First-principles data

compound & space group & system & theory & remark & result \\
\hline
YFeB & P4/nmm & Va$_\text{B}^{0}$, periodic cell with 24 atoms & DFT-PBEsol & - & mean outward displacement of first-shell atoms from the defect site -0.075 Å; maximum host-atom displacement 0.118 Å \\
Ru3CoAl4 & P4/mmm & Cu substituting for Co, 1 in 4 & DFT-PBEsol & - & ΔE$_{sub}$ 0.4 eV \\
Pb$_{3}$S$_{2}$Se & P4/mmm & Al$_\text{Pb}$ (next to 5 S and 1 Se), substituted fraction x = 1/12 & DFT-HSE06 & doubtful: it includes the strain energy of another functional's geometry & ΔE$_{sub}$ -0.4 eV \\
TiFeAl$_{2}$ & F-43m & - & AM05 & - & mean atomic volume 13 Å³/atom \\
Fe$_{4}$Ge & - & (110)-oriented slab, thickness ~9 Å, Os replacing the outermost Fe atoms & DFT-r2SCAN & - & density of states within about 0.2 eV of the Fermi energy 0.550 states/eV per atom; spin polarization near the Fermi level -20.94 %; highest spin moment of any atom 2.984 μB \\
Pd$_{5}$Zn$_{2}$Si & Pbam & - & DFT-HSE06 & doubtful: it includes the strain energy of another functional's geometry & formation energy per atom -0.8 eV atom⁻¹ \\
Y2ScIn2 & P4/mbm & (100) surface, 15.6 Å film & MACE-MPA-0 (machine-learned potential) & - & surface energy per unit area 1.1 J/m^2 \\
SiTe & P-3m1 & 2D slab, layer count 4 & rVV10 & doubtful & energy of cleavage 0.4 J/m^2 \\